{"formula": "GaP", "case": "Li_Ga, charge -1, spin 1/2, about C3v symmetry, nucleus: P with 3 Ga at 2.31 to 2.33 Å and 1 Li at 2.33 Å, 3.94 Å from the atom with the most spin, mean of 3 alike", "xc": "DD-PBE0 on HSE06 geometries", "remark": "the isotropic part lacks core polarization", "isotropic component of the phosphorus-31 hyperfine tensor [MHz]": 18.3, "³¹P anisotropic hyperfine coupling constant b (A∥ = a + 2b) [MHz]": 13.6}